DFT results

GGA-PBEsol gives Be5Ti (P6/mmm) (remark: without LO-TO splitting) a highest Γ-point phonon frequency of 780 cm^-1. HSE predicts that K3Ag3Bi2 (R-3m) has a calculated minimum direct band gap of 1.590 eV and a directional harmonic mean hole mass ⟨1/m_h*⟩⁻¹ of 0.554 mₑ. SevenNet-l3i5 (machine-learned potential) predicts that carbon dioxide (C2) (biaxially strained by -1% in the (001) plane) has a ΔE vs. the undeformed cell of 1.547 meV/atom and an average in-plane stress (σ_xx + σ_yy)/2 (tensile > 0) of -2.635 GPa. PET-MAD-S 1.6 (machine-learned potential) gives NaMg2AlTe4 (I-42m) a stiffness matrix element C44 of 17.03 GPa, an isotropic Poisson ratio (VRH) of 0.342, an isotropic aggregate V_P of 3.550 km s⁻¹, a transverse elastic wave velocity in the polycrystal of 1.742 km s⁻¹ and an elastic Debye temperature θ_D of 179.8 K.